Sm3Co2Ge4 (C2/m) / r2SCAN meta-GGA / electronic density of states at the Fermi level N(E$_F$): 0.46 per eV per atom